Simulation summary

At the GGA-PBEsol level, a (110) slab of cubic AuAlGa in F-43m (8.5-Å-thick slab) shows a density of states within about 0.2 eV of the Fermi level of 0.445 states/eV per atom.
According to GGA-PBEsol, a (100) slab of tetragonal Hf₃Ge₂ in P4/mbm (3.6-Å-thick slab) has a density of states within about 0.2 eV of the Fermi level of 1.398 states/eV per atom.